With DFT (r2SCAN), we obtain for an In atom (bonded to 6 O; 3.89 Å from the defect) at an O vacancy (charge +2; the missing O was bonded to 2 In and 1 Zn; nearest metals In at 2.2 Å, In at 2.4 Å, Zn at 2.6 Å, Zn at 3.7 Å and Zn at 3.7 Å) in amorphous InGaZnO4 of low density (5.53 g/cm³) (remark: such values missed their lab check, which had only other elements; a learned potential made the glass) an indium-115 quadrupolar coupling C_Q of -101 MHz and an asymmetry ηQ of the quadrupole coupling tensor of 0.28.